[GGA-PBEsol] GaN in R3m: min. optical phonon freq. at Γ (imag. as negative) = 87.02 1/cm, relative permittivity ε_r (electronic contribution, averaged over directions) = 5.977, directionally averaged long-wavelength refractive index = 2.445, birefringence (n_e − n_o) = 0.016; vs experiment: GaN (P63mc): electronic permittivity = 5.5; GaN (wurtzite, P63mc): refractive index = 2.33 (visible range)
[optB86b-vdW] Bi2Sc4AsTe in Cmmm: cell volume per atom = 24.7 Å³/atom
[r²SCAN] TiCdLiNaO4 in I-4, -1.5% equibiaxial strain in (001): min. optical phonon freq. at Γ (imag. as negative) = 136.5 1/cm, relative permittivity ε_r (electronic contribution, averaged over directions) = 3.372, directionally averaged long-wavelength refractive index = 1.836, birefringence (n_e − n_o) = 0.072
[GGA-PBEsol] Ca2Al2O5 in Ima2: ε(0) = 12.3
[HSE12s] Pt2CuB in P-3m1, on the lattice of Pt2AgB (remark: doubtful: it relaxed to a cell whose proportions differ from the given one's by over 8%): density of states within about 0.2 eV of the Fermi energy = 0.223 states/eV per atom, average band velocity magnitude at E_F = 7.673 10⁵ m/s
[r²SCAN] Al5Ga2As5P2 in R3m: min. optical phonon freq. at Γ (imag. as negative) = 43.27 1/cm, average κ_L at 300 K = 54.79 W/m·K, κ_L perpendicular to c at 300 K = 59.18 W/m·K, κ_L,c(300 K) = 46.00 W/m·K, κ_l,avg (300 K, no isotope scattering) = 55.69 W/m·K
[PBEsol+SOC] EuPo in Fm-3m: density of states within about 0.4 eV of the Fermi energy = 2.290 states/eV per atom, maximum site-projected spin moment = 6.591 μ_B, largest magnitude of the atomic orbital moment μ_L = 0.185 μ_B
[DFT-LDA] Mn3Mg3Se4Te2 in P3m1 (remark: not the ground state; doubtful: the gap is so narrow that the bands may be inverted): conduction-band effective mass = 0.09 m_0